Calculated properties

[SOGGA] Nb3Cr(110) surface (Fm-3m), 6.7 Å thick: surface energy = 2.67 J/m²
[BLYP] TaNbMo2C2 (P3m1): density of states within about 0.4 eV of the Fermi level = 0.401 states/eV per atom
[DFT (r2SCAN)] RuO2 (P42/mnm), (100) surface, 8.9 Å film: work function = 5.79 eV [experiment: RuO2 (P42/mnm): work function 4.8 eV]
[DFT (r2SCAN)] titanium trialuminide (TiAl3) (I4/mmm), Au_Al defect (site 5 of 5), Au doping level: 4.17%: density of states within about 0.4 eV of the Fermi level = 0.407 states/eV per atom
[hybrid DFT (HSE06)] In6P2As3Sb (P-4m2), Sn_Sb defect, substituted fraction x = 1/4 (remark: doubtful): net spin moment of the cell = 1 μB
[WC] ordered Cd0.75Hg0.25Se (Amm2): formation energy = -0.44 eV per atom
[DFT (r2SCAN)] HgZn2Se2Te(11-20) surface (P3m1), 6.3 Å thick: ionization potential = 5.68 eV
[DFT-PBEsol] TaRu3Co2Al4 (Amm2): bulk modulus = 217 GPa
[hybrid DFT (HSE06)] RhSn4(110) surface (I4_1/acd), 6.6 Å thick: calculated band gap = 0.00 eV
[hybrid DFT (HSE06)] Sc4TiIr5(110) surface (P4/mmm), 4.4 Å thick: calculated band gap = 0.00 eV
[vdW-DF-C09] L12 TiIr3(311) surface (Pm-3m), 6.9 Å thick: density of states within about 0.2 eV of the Fermi level = 0.974 states/eV per atom
[DFT-PBEsol] ZrTa2NbN4 (P-6m2): volume = 10.7 Å³ per atom
[optB88-vdW] WPtAu (P4/nmm), (001) surface, 12.3 Å film (remark: doubtful): work function = 5.43 eV
[DFT (LDA)] Sr2CaPbS4 (P2/m), Pb_Ca⁰ defect, 32-atom supercell, elemental reference states (remark: doubtful: it includes the strain energy of another functional's geometry): formation energy = 3.35 eV
[hybrid DFT (HSE06)] TaPt2(001) surface (Pnma), 8.5 Å thick: work function = 4.07 eV
[DFT (LDA)] U2N2Te (I4/mmm), C_N defect, substituted fraction x = 1/10: density of states within about 0.4 eV of the Fermi level = 1.818 states/eV per atom, spin polarisation near the Fermi level = 80.50 %, net spin moment of the cell = 18.91 μB, largest spin moment on one atom = 1.441 μB
[N12] Rb4AuICl2 (P2/m), S_Cl defect (site 2 of 2), substituted fraction x = 1/8: net spin moment of the cell = 1.003 μB
[DFT-PBEsol] MoSi2-type Ti2Pd, Cd_Ti defect, substituted fraction x = 1/18: substitution energy = 0.86 eV
[DFT (r2SCAN)] zinc-blende ZnO, H_O defect, H doping level: 25%: lattice constant a = 4.551 Å, mean distance from the doped site to its 4 nearest neighbours = 1.942 Å, change in volume per atom = -0.845 %
[PET-OMat-S (machine-learned potential)] Ti2RhNiSb2 (R3m): formation energy = -0.66 eV per atom
[PBEsol+D3] K2HN3C3O3 (Cmcm), neutral H interstitial, 24-atom cell: net spin moment of the cell = 1 μB, largest spin moment on one atom = 0.374 μB
[DFT (r2SCAN)] Ni6CuAgSnPb11 (Pm): mean distance from Cu to its 2 nearest neighbours = 2.582 Å, mean distance from Ag to its 2 nearest neighbours = 2.657 Å
[DFT (r2SCAN)] ScPt2Zn3 (P6/mmm), Zn_Pt⁰ defect, 36-atom supercell: density of states within about 0.4 eV of the Fermi level = 0.464 states/eV per atom
[DFT (r2SCAN)] InGa3Se3S, Fe_Ga defect (next to 1 In, 1 S and 2 Se) in a sheet, substituted fraction x = 1/12: substitution energy = 1.52 eV